Computed values

compound; system; theory; remark; result
amorphous SiO2 slab terminated with OH at an areal density of 4.1 nm⁻²; "etch step (*O)SiF3 + CH2F2(g) → *OCH2F + SiF4(g) (CH2F2 breaking the last Si-O back bond; once the site has reacted with 2 HF), at the silicon atom originally bound to fluorine at 1.56, 1.57 and 1.57 Å and to oxygen at 1.60 Å, with the 1.60 Å bond being cleaved, 1.45 nm² slab model"; HSE06-D3(BJ)//r2SCAN+rVV10; "r2SCAN+rVV10 missed its lab check on barriers; one patch of a glass that a learned potential made; one site of one small amorphous model; the surface is metastable, as it has a lower form"; "ΔE‡ relative to the adsorbed reactants 2.21 eV; relative TS energy (separated reactants = 0) 1.93 eV; transition-state energy relative to the adsorbed products 2.08 eV; overall activation energy (maximum energy rise from any state to any later state, desorption included) 2.21 eV"
Si(111) with a full layer of H, one on each top Si atom; etch step (*Si)GeH2Cl + HF(g) + H2O(g) → *SiH + GeH2ClF(g) + H2O(g) (HF breaking the last Ge-Si back bond, with H2O as the proton's relay), 1.15 nm^2 surface supercell; ωB97M-V//r2SCAN+rVV10; r2SCAN+rVV10 missed its lab check on barriers; "intrinsic barrier from the adsorbed state 1.99 eV; transition-state energy vs. reactants at infinite separation 1.24 eV; E_TS − E_products(ads) 1.81 eV"